Computed values

CsPdI2Br6 (C2) | r2SCAN+rVV10 shifted to the HSE06 gap | refractive index at long wavelengths: 2.32 | electronic permittivity: 5.37 | refractive index at 589 nm: 2.53 | birefringence at long wavelengths: 0.506 | birefringence at 589 nm: 0.732 | onset of direct absorption at 1 per μm: 1.34 eV
Zn3Cr4(PO4)6 (P-1) | r2SCAN+U shifted to the HSE06 gap | refractive index at long wavelengths: 1.79 | electronic permittivity: 3.19 | refractive index at 589 nm: 1.81 | birefringence at long wavelengths: 0.039 | birefringence at 589 nm: 0.041 | Abbe number: 45
Na<sub>3</sub>ThP<sub>3</sub>O<sub>11</sub> (P-1, No. 2) | r2SCAN shifted to the HSE06 gap | refractive index at long wavelengths: 1.63 | electronic permittivity: 2.66 | refractive index at 589 nm: 1.64 | birefringence at long wavelengths: 0.014 | birefringence at 589 nm: 0.014 | Abbe number: 70
PbInTiBr6 (P1) | r2SCAN+U+rVV10 shifted to the HSE06 gap | refractive index at long wavelengths: 2.21 | electronic permittivity: 4.87 | refractive index at 589 nm: 2.36 | birefringence at long wavelengths: 0.138 | birefringence at 589 nm: 0.205 | onset of direct absorption at 1 per μm: 2.33 eV
BiAg<sub>2</sub>YS<sub>4</sub> (P2/m, No. 10) | r2SCAN shifted to the HSE06 gap | refractive index at long wavelengths: 3.11 | electronic permittivity: 9.65 | refractive index at 589 nm: 3.62 | birefringence at long wavelengths: 0.205 | birefringence at 589 nm: 0.346 | onset of direct absorption at 1 per μm: 2.35 eV
C<sub>12</sub>H<sub>12</sub>O<sub>3</sub>S (P-1, No. 2) | r2SCAN+rVV10 shifted to the HSE06 gap | refractive index at long wavelengths: 1.77 | electronic permittivity: 3.14 | refractive index at 589 nm: 1.82 | birefringence at long wavelengths: 0.315 | birefringence at 589 nm: 0.372 | Abbe number: 21
CsSnIF2 (Pm) | r2SCAN+rVV10 shifted to the HSE06 gap | refractive index at long wavelengths: 1.86 | electronic permittivity: 3.46 | refractive index at 589 nm: 1.94 | birefringence at long wavelengths: 0.361 | birefringence at 589 nm: 0.478 | Abbe number: 13
AgNa<sub>3</sub>S<sub>2</sub> (Ibam, No. 72) | r2SCAN shifted to the HSE06 gap | refractive index at long wavelengths: 1.98 | electronic permittivity: 3.92 | refractive index at 589 nm: 2.07 | birefringence at long wavelengths: 0.058 | birefringence at 589 nm: 0.060 | Abbe number: 15
MnBaF<sub>6</sub> (R-3m, No. 166) | r2SCAN+U shifted to the HSE06 gap | refractive index at long wavelengths: 1.63 | electronic permittivity: 2.67 | refractive index at 589 nm: 1.65 | birefringence at long wavelengths: 0.029 | birefringence at 589 nm: 0.030 | Abbe number: 42
MnMg<sub>2</sub>SbO<sub>6</sub> (P1, No. 1) | r2SCAN+U shifted to the HSE06 gap | refractive index at long wavelengths: 1.95 | electronic permittivity: 3.82 | refractive index at 589 nm: 2.01 | birefringence at long wavelengths: 0.142 | birefringence at 589 nm: 0.175 | Abbe number: 19
NpBeBaS<sub>4</sub> (P2<sub>1</sub>/m, No. 11) | r2SCAN shifted to the HSE06 gap | refractive index at long wavelengths: 2.67 | electronic permittivity: 7.10 | refractive index at 589 nm: 2.77 | birefringence at long wavelengths: 0.258 | birefringence at 589 nm: 0.528 | onset of direct absorption at 1 per μm: 1.38 eV
Ba<sub>2</sub>Ge<sub>5</sub>Si<sub>3</sub>O<sub>18</sub> (P-6, No. 174) | r2SCAN shifted to the HSE06 gap | refractive index at long wavelengths: 1.68 | electronic permittivity: 2.83 | refractive index at 589 nm: 1.70 | birefringence at long wavelengths: 0.007 | birefringence at 589 nm: 0.007 | Abbe number: 61
InNaRb<sub>2</sub>I<sub>4</sub> (P2/m, No. 10) | r2SCAN+rVV10 shifted to the HSE06 gap | refractive index at long wavelengths: 1.93 | electronic permittivity: 3.72 | refractive index at 589 nm: 2.01 | birefringence at long wavelengths: 0.031 | birefringence at 589 nm: 0.036 | Abbe number: 15
RbCuC<sub>2</sub>O<sub>6</sub> (R-3, No. 148) | r2SCAN shifted to the HSE06 gap | refractive index at long wavelengths: 2.19 | electronic permittivity: 4.79 | refractive index at 589 nm: 4.27 | birefringence at long wavelengths: 0.571 | birefringence at 589 nm: 2.050 | onset of direct absorption at 1 per μm: 2.08 eV
Ce<sub>2</sub>SeCl<sub>2</sub>F<sub>2</sub> (R-3m, No. 166) | r2SCAN+rVV10 shifted to the HSE06 gap | refractive index at long wavelengths: 1.91 | electronic permittivity: 3.64 | refractive index at 589 nm: 1.94 | birefringence at long wavelengths: 0.002 | birefringence at 589 nm: 0.006 | Abbe number: 35
ScVO2(SeO3)2 (P21/c) | r2SCAN shifted to the HSE06 gap | refractive index at long wavelengths: 2.01 | electronic permittivity: 4.03 | refractive index at 589 nm: 2.07 | birefringence at long wavelengths: 0.125 | birefringence at 589 nm: 0.144 | Abbe number: 23